First-principles data

At the DFT (PBEsol) level, random substitution of nickel by tungsten in NiSi₂ (Fm-3m, #225) (12.1 per 100 lattice sites, or 36% of the Ni sites) (remark: many defects may have changed form on relaxing; a cell changed shape, which a film might not allow; not fully relaxed) shows a density of 6.35 g/cm³ and a volume change from the perfect crystal with as many sites (uncertain by 0.5 points or more) of 7.0 %.